DFT results

Crystal; Space group; Case; Method; Formation energy [eV per atom]; expt.
MoSi2-type Al2Fe; #139; -; r2SCAN; -0.26; Al2Fe (P-1): formation enthalpy -0.28187 eV/atom (298 K)
TiPbO3; #148; -; r2SCAN; -2.52; TiPbO3 (tetragonal, P4mm): formation enthalpy -1145.2 kJ/mol (298 K)
BaGe; Cmcm; -; PBE; -0.62; -
TiS2; #186; -; r²SCAN+D4; -1.51; TiS2 (A (low-temperature solid), P-3m1): formation enthalpy -407.1 kJ/mol (298 K)
Pt2Ba2H; #59; -; r2SCAN; -0.68; -
LaO2H; #62; -; r²SCAN+rVV10; -2.79; -
InNi2Y3; #38; -; PBE; -0.45; -
Ga2Zr; #129; -; r2SCAN; -0.51; -
Ga2HgS4; #82; -; HSE06+D3; -0.69; -
RbCs3H4; #229; -; r²SCAN+rVV10; -0.28; -
rock-salt ZrO; Fm-3m; -; PBE; -2.26; -
Mo2MgO7; #4; -; r2SCAN; -2.28; -
Ni12RaB6; #166; -; r2SCAN; -0.28; -
PbGeS2; Pmc21; -; rev-vdW-DF2; -0.41; -
CaSO4; #121; -; r2SCAN; -2.37; CaSO4 (insoluble anhydrite, Cmcm): formation enthalpy -1434.1 kJ/mol, or -2.4773 eV/atom (298.15 K)
Pt2HoSi2; #129; -; r2SCAN; -1.16; -
LaCuBi2; Cmcm; -; r2SCAN; -0.44; -
RhAc; #225; -; r²SCAN+rVV10; -0.59; -
Li3VS4; I-42m; -; r²SCAN+rVV10; -1.23; -
RuLu2; #140; non-spin-polarized; PBE; -0.38; -
CdCl2; #164; -; r²SCAN+D4; -1.42; CdCl2 (R-3m): formation enthalpy -391.5 kJ/mol (298 K)
HgSrK2F6; #14; -; r2SCAN; -2.91; -
Au2Ba; #191; -; PBE; -0.76; -
Al3Ni2Co; #164; -; r2SCAN; -0.62; -